First-principles data

We ran r2SCAN on Zr4PdHg (space group P4/mmm) and found that its formation energy is -0.4 eV per atom.

When Ga7P3Bi2Sb2 (space group R3m) is calculated with r2SCAN, the formation energy is -0.2 eV per atom.

When ordered Mg0.8Zn0.2O (space group Immm) is calculated with PBEsol, the formation energy is -2.5 eV per atom.

When Au2AgSn2 (space group P-3m1) is calculated with optB88-vdW, the formation energy is 0.0 eV per atom.

We ran r2SCAN on K2AlTlI6 (space group R3) and found that its formation energy is -1.2 eV per atom.

When ScInZr4N6 (space group C2/m) is calculated with LDA (remark: doubtful: it includes the strain energy of another functional's geometry), the formation energy is -1.8 eV per atom.

We ran HSE06 on V3W2Al (space group P4/mmm) and found that its formation energy is -0.2 eV per atom.

When KAgSe (space group P4/nmm) is calculated with HSE06, the formation energy is -0.8 eV per atom.